crystal & symmetry & theory & quadrupole coupling size (Sc) [MHz] & highest NQR line (Sc) [MHz] & field gradient Vzz (P) [×10²¹ V/m²] & field gradient's asymmetry (P) \\
\hline
NaScP2S6 & Fdd2 & DFT-r2SCAN & 1.88 & 0.382 & -0.46 & 0.43 \\